Calculated properties

r2SCAN predicts that the neutral cobalt vacancy (VCo) in RhCo (R-3m) (32-atom supercell, Rh-rich conditions) (remark: doubtful: it includes the strain energy of another functional's geometry) has a formation energy of 1.66 eV.